Computed values

* Ta₃N₃SeS₂(001) slab in Pmmn, No. 59, atoms: as cut, against: water: HSE06, as a correction to r2SCAN HSE06 ionization potential 6.99 eV, electron affinity χ calculated with HSE06 5.57 eV
* indium nitride In₂N in P4̄m2, No. 115: r2SCAN formation energy from the elements 0.02 eV/atom